Calculated properties

WC predicts that the (100) surface of MnP-type TeZr (t_film = 11.1 Å) has a density of states within about 0.2 eV of the Fermi level of 0.833 states/eV per atom. DFT (PBEsol) gives beta-Si2Sr a density of states within about 0.2 eV of the Fermi level of 0.293 states/eV per atom. DFT (PBE) predicts that the (100) surface of MoNb [Cmmm] (t_film = 6.5 Å) has a density of states within about 0.2 eV of the Fermi level of 1.925 states/eV per atom. DFT (PBEsol) predicts that the (110) surface of CoRuGeSi [P4mm] (8.8 Å film) has a density of states within about 0.2 eV of the Fermi level of 0.897 states/eV per atom. DFT-LDA gives a (10-10) film of Ta2NbP3 (about 10 Å thick ({11-20} on the underlying hexagonal axes)) a density of states within about 0.2 eV of the Fermi level of 0.491 states/eV per atom. optB88-vdW gives a (110) thin film of AuHf2 (~9 Å thick) a density of states within about 0.2 eV of the Fermi level of 1.337 states/eV per atom. r2SCAN meta-GGA gives BaMg2Tl [Fm-3m] (remark: doubtful) a density of states within about 0.2 eV of the Fermi level of 0.333 states/eV per atom. DFT (PBE) gives the (001) surface of AgBaO2 [Cmcm] (t_film = 6.6 Å) a density of states within about 0.2 eV of the Fermi level of 0.430 states/eV per atom.